* Ga2AlSb3 (space group #6), +1% strain applied along the [001] axis: MS2 theoretical E_g (direct) 0.587 eV
* hafnium orthosilicate (space group #69), -1.6% strain applied along the [010] axis: DFT-PBEsol electron effective mass 0.77 m₀
* ordered Sc0.5Al0.5N (space group #122): PET-MAD-S 1.6+D3(BJ) (machine-learned potential) energy difference ΔE with respect to the P-6m2 phase -16.74 meV/atom
* NbWC (space group P3m1), +1% uniaxial strain along [11-20], other dimensions held: DFT-PBEsol density of states within about 0.2 eV of the Fermi energy 0.357 states/eV per atom, average v_F 6.302 10⁵ m/s, elastic strain energy 1.976 meV/atom, axial stress under uniaxial loading (tensile positive) 5.018 GPa
* Fe6SnPb2Si3 (space group P3m1), on the lattice of Fe6SnGe2Si3: r2SCAN+rVV10 density of states within about 0.4 eV of the Fermi energy 0.623 states/eV per atom, spin polarization near the Fermi level -22.76 %, maximum atom-resolved spin moment 1.868 Bohr magnetons
* Ti2VSnSe8 (space group P-3m1), -2.4% biaxial strain in the (0001) plane: PBE+D3(BJ) unit cell dimension a 3.481 Å, length of lattice vector c 23.82 Å, theoretical density 5.961 g cm⁻³, average nearest-neighbor distance 2.559 Å, minimum first-shell distance around Se 2.506 Å, longest Se bond length in the first coordination shell 2.647 Å
* potassium hexafluororhodate(IV) (space group #164): MACE-MPA-0 (machine-learned potential) lowest zone-center optical phonon frequency (negative if imaginary) 13.01 1/cm
* GeSSe (space group P3m1): PBE+D3(BJ) V/N 21 Å³/atom
* HfTi2Mo3N6 (space group P3m1): DFT (r2SCAN) density of states within about 0.4 eV of the Fermi energy 0.485 states/eV per atom
* LiGaO2 (space group Pna21), +1% biaxial strain in the (010) plane, other dimensions held: DFT-PBE hole eff. mass (directional harmonic avg.) 1.180 m₀, elastic strain energy 1.166 meV/atom, avg. in-plane stress (+ = tension) 2.004 GPa
* In2GaAlP4 (space group P3m1), on the lattice of In2GaAlAs4: PBE+D3(BJ) theoretical electronic band gap 0.2 eV [experiment: unstrained Al0.25Ga0.25In0.5P (alloy, F-43m): band gap = 2.25 eV (disordered alloy, at direct-indirect crossover composition)]
* Mn2Fe3 (space group Fmmm), -3.6% biaxial strain in the (001) plane: MEAM (force field) V/N 11 Å³/atom